Crystal  Case  Theory  Remark  Result
Nb_W substitutional defect in amorphous WSi2  mean over sites  PBEsol on r2SCAN geometries  not checked against measurements; a learned potential made the glass  site-substitution energy against elemental bulk Nb and W -0.57 eV
H_Co in CoSi(100) (Co/Si-terminated, site depth 0.1 Å)  H sits at the side of the vacancy, whose formation is included  r2SCAN+rVV10 on rescaled rev-vdW-DF2 geometries  the same calculation in rev-vdW-DF2 missed its lab check on pure metals; the slab may have a lower magnetic state; the clean slab may be magnetic  substitutional energy of H in place of Co (H from ½ H2 gas, Co to FM bulk Co) 0.28 eV
substitutional Zr at a site 1.9 Å below the Pd(100) surface  -  rev-vdW-DF2  this method missed its lab check on pure metals  E_f(Zr_Pd) with respect to solid Zr and Pd -4.22 eV; E_segr from a like site at 3.9 Å depth to this site (negative if exothermic) -0.26 eV
substitutional Mg at the Ti site 0.4 Å below the Si/Ti-terminated TiSi(210) surface  axes b < c < a  rev-vdW-DF2  this method missed its lab check on pure metals  E_f(Mg_Ti) with respect to solid Mg and Ti 0.79 eV; E_segr from a like site at 5.1 Å depth to this site (negative if exothermic) -1.51 eV
Hf in place of one Al atom 4.2 Å below the Al/Ru-terminated RuAl(110) surface  -  r2SCAN+rVV10 on rescaled rev-vdW-DF2 geometries  the same calculation in rev-vdW-DF2 missed its lab check on pure metals; the slab may have a lower magnetic state  E_f(Hf_Al) with respect to solid Hf and Al -0.40 eV
substitutional Pd at a site 4.4 Å below the Ru(10-11) surface  -  r2SCAN+rVV10 on rescaled rev-vdW-DF2 geometries  the same calculation in rev-vdW-DF2 missed its lab check on pure metals  E_f(Pd_Ru) with respect to solid Pd and Ru 0.55 eV
one Zr atom filling a single Si vacancy in the uppermost plane of the Co/Si-terminated CoSi2 (110) facet  -  r2SCAN+rVV10 on rescaled rev-vdW-DF2 geometries  the same calculation in rev-vdW-DF2 missed its lab check on pure metals  E_f(Zr_Si) with respect to solid Zr and Si -0.29 eV; E_segr from a like site at 3.8 Å depth to this site (negative if exothermic) -0.97 eV
Ga_Ni in NiSi(010) (Ni/Si-terminated, site depth 1.6 Å)  axes b < a < c  r2SCAN+rVV10 on rescaled rev-vdW-DF2 geometries  the same calculation in rev-vdW-DF2 missed its lab check on pure metals; metastable, as a structure with a displaced host atom lies lower  E_sub (Ga from GaH3(g) − 3/2 H2(g), Ni to FM bulk Ni) 0.45 eV; E_segr from a like site at 5.0 Å depth to this site (negative if exothermic) -0.53 eV
substitutional Zr at a site 4.7 Å below the Al(111) surface  -  RPBE on rescaled rev-vdW-DF2 geometries  the same calculation in rev-vdW-DF2 missed its lab check on pure metals  E_f(Zr_Al) with respect to solid Zr and Al -1.31 eV
substitutional As at the Ti site 3.8 Å below the Si/Ti-terminated Ti5Si3(0001) surface  -  BEEF-vdW on rescaled rev-vdW-DF2 geometries  the same calculation in rev-vdW-DF2 missed its lab check on pure metals  substitution energy of As for Ti (As referenced to gas-phase AsH3 minus 3/2 H2, Ti to solid Ti) 1.68 eV
Si-terminated ZrSi2(021) slab with one S atom substituted for Si in its uppermost atomic plane  axes c < a < b  r2SCAN+rVV10 on rescaled rev-vdW-DF2 geometries  the same calculation in rev-vdW-DF2 missed its lab check on pure metals  E_f(S_Si) referenced to H2S(g) − H2(g) and solid Si -1.80 eV; E_segr from a like site at 5.6 Å depth to this site (negative if exothermic) -1.90 eV
Sn on Ta's site in amorphous Ta39Al14N47  mean over sites  r2SCAN  not checked against measurements; a learned potential made the glass  site-substitution energy against elemental bulk Sn and Ta 3.06 eV